Calculated properties

antipolar orthorhombic (Pbca) Hf0.5Zr0.5O2 co-doped with 6.25 cat.% Sr and 12.5 cat.% Nb, 0 GPa, Hf13Zr13Nb4Sr2O64 quasirandom supercell, single configuration by PBEsol (remark: not checked against measurements) => minimum pseudocubic lattice parameter 5.020 Å, intermediate-length cell edge in the pseudocubic setting 5.077 Å, max(a_pc, b_pc, c_pc) 5.248 Å
atomic N on Ir(100) by r2SCAN+rVV10//rev-vdW-DF2 (remark: the same calculation in rev-vdW-DF2 missed its lab check) => formation energy referenced to gas-phase NH3 and H2 0.72 eV
gaseous GaMe2(acac), name: (acetylacetonato)dimethylgallium by binary-encounter-Bethe (BEB) theory on G0W0 levels//ωB97X-D3(BJ) (remark: not checked against measurements) => ⟨σ_ion v⟩ for Maxwellian electrons at kT_e = 2 eV 5.9e-16 m³/s, ⟨σ_ion v⟩ for Maxwellian electrons at kT_e = 3 eV 4.7e-15 m³/s, ⟨σ_ion v⟩ for Maxwellian electrons at kT_e = 5 eV 3.1e-14 m³/s, ⟨σ_ion v⟩ for Maxwellian electrons at kT_e = 10 eV 1.7e-13 m³/s
P substituting for Ta in amorphous Ta4N, average over sites by PBEsol on r2SCAN geometries (remark: not checked against measurements; a learned potential made the glass) => substitutional energy with respect to bulk phosphorus and bulk tantalum -1.01 eV